Simulation summary

Formula & Symmetry & Case & Theory & Result \\
\hline
Sn4SSeTe2 & Pm & - & r2SCAN+rVV10 & mean interatomic distance between tin and its 3 nearest neighbouring atoms 2.839 Å \\
SnPbP$_2$ & No. 10 & (1,1) superlattice & DFT (PBE) & mean interatomic distance between tin and its 3 nearest neighbouring atoms 2.681 Å; mean interatomic distance between lead and its 3 nearest neighbouring atoms 2.785 Å \\
ordered SnPbS$_{0.5}$Se$_{1.5}$ & No. 6 & (4,4) superlattice & rev-vdW-DF2 & mean interatomic distance between tin and its 3 nearest neighbouring atoms 2.814 Å; mean interatomic distance between lead and its 3 nearest neighbouring atoms 2.976 Å \\
SnPbS$_2$ & No. 11 & (4,4) superlattice & rev-vdW-DF2 & mean interatomic distance between tin and its 3 nearest neighbouring atoms 2.693 Å; mean interatomic distance between lead and its 3 nearest neighbouring atoms 2.861 Å \\